DFT results

* CH3CH2CH2CH adsorbed on Mo(110): rev-vdW-DF2 d(C_ads–Mo_surf), shortest 2.16 Å, d(H_ads–Mo_surf), shortest 1.97 Å, longest C-H bond length in the adsorbate 1.20 Å, longest carbon-carbon bond length in the adsorbate 1.53 Å
* MeCHO adsorbed on bare β-Mo2N(001), molecular adsorption, coverage 0.69 nm⁻²: r²SCAN+rVV10 (remark: the surface is metastable, as it has a lower form) length of the shortest adsorbate-to-surface C-Mo bond 2.22 Å, length of the shortest adsorbate-to-surface O-Mo bond 2.17 Å, length of the shortest adsorbate-to-surface H-Mo bond 2.06 Å, maximum change in C–O bond length upon adsorption 0.185 Å, maximum change in C–H bond length upon adsorption 0.050 Å, largest adsorption-induced change in C-C bond length 0.019 Å